Computed values

| crystal | symmetry | system | method | calculated band-gap energy [eV] |
|---|---|---|---|---|
| AgZnInSe₃ | Cm | (010) slab, 6.2 Å film | DFT-HSE06 | 2.07 |
| CaTaN₂ | R-3m | (11-20) slab, 9.4 Å film | DFT-PBEsol | 0.00 |